HSE06 gives Hg on Si's site in zinc-blende SiGe (F-43m) (an ordered alloy, charge -1, spin 1/2, about Cs symmetry, nucleus: Ge with 4 Si at 2.39 to 2.40 Å, 3.82 Å from the atom with the most spin) (remark: sensitive to the k-mesh; the isotropic part lacks core polarization) a ⁷³Ge A-tensor principal component with the smallest absolute value of -5.17 MHz, a principal HFCC A(⁷³Ge), intermediate in magnitude of -5.37 MHz and a principal ⁷³Ge HFCC of greatest magnitude of -11.0 MHz.